Within r2SCAN, AlRe (P4/nmm, No. 129) is found to have a G of 161 GPa and an elastic modulus (E) of 394 GPa.

When CuF2 (P21/c) is measured, the formation enthalpy is -128.8 kcal/mol, or -1.862 eV/atom (single crystal, 298.15 K, fluorine combustion calorimetry). Within HSE06+D3, CuF2 (Fmm2) is found to have a formation enthalpy of -1.7 eV atom⁻¹.